* CO on tetragonal MoSi2(112) with Si termination: rev-vdW-DF2 (remark: this method missed its lab check on binding energies) adsorption free energy in the harmonic approximation at 200 °C and 10 Pa 0.41 eV, adsorption free energy in the harmonic approximation at 300 °C and 10 Pa 0.64 eV, adsorption free energy in the harmonic approximation at 400 °C and 10 Pa 0.87 eV
* cyclo[CH2CH2CH2CH2CH2CH2CH2CH2]* on Si-terminated PtSi(011) (lattice axes b < a < c): r2SCAN+rVV10//rev-vdW-DF2 (remark: the same calculation in rev-vdW-DF2 missed its lab check on binding energies) adsorption free energy in the harmonic approximation at 200 °C and 10 Pa 0.57 eV, adsorption free energy in the harmonic approximation at 300 °C and 10 Pa 0.81 eV, adsorption free energy in the harmonic approximation at 400 °C and 10 Pa 1.05 eV